monoclinic Ca<sub>4</sub>SeSF<sub>4</sub> (C2/m) was studied in hybrid DFT (HSE06) (remark: doubtful: it includes the strain energy of another functional's geometry), where its mixing enthalpy with respect to P-3m1 Ca<sub>2</sub>SF<sub>2</sub> and P-3m1 Ca<sub>2</sub>SeF<sub>2</sub> equals 4.268 meV per atom.